{"formula": "monolayer of MoSe₂ atop a polar Ga₂Se₃ monolayer isostructural with α-In₂Se₃", "case": "2×2/√3×√3 supercell rotated by 30°, polar layer strained to match, change as the dipole flips from pointing away from MoSe₂ to pointing toward it", "xc": "optB86b-vdW", "remark": "not checked against measurements; sensitive to the choice of valence shells", "area-normalized energy change [meV/Å^2]": 1.07}
{"formula": "ZrS₂/CuInP₂Se₆ heterostructure (monolayer on polar monolayer)", "case": "commensurate √3×√3 on 1×1 cells, rotated by 30°, strain applied to the polar layer, as its dipole turns from pointing away from ZrS₂ to pointing at it", "xc": "HSE06-D3(BJ) on r2SCAN+rVV10 geometries", "remark": "not checked against measurements; probably too large, from the D3 term", "area-normalized energy change [meV/Å^2]": -2.20}
{"formula": "SnS₂/CuInP₂Se₆ heterostructure (monolayer on polar monolayer)", "case": "commensurate √3×√3 on 1×1 cells, rotated by 30°, strain applied to the polar layer, as its dipole turns from pointing away from SnS₂ to pointing at it", "xc": "rev-vdW-DF2", "remark": "not checked against measurements; sensitive to the choice of valence shells", "area-normalized energy change [meV/Å^2]": -0.55}
{"formula": "monolayer GaSe on a polar monolayer of α-In2Se3-type In2Te3", "case": "2×2 on √3×√3 cells, rotated by 30°, the polar layer strained to fit, as the polar layer's dipole switches from away from GaSe to toward it", "xc": "rev-vdW-DF2", "remark": "not checked against measurements; sensitive to the choice of valence shells", "area-normalized energy change [meV/Å^2]": 0.68}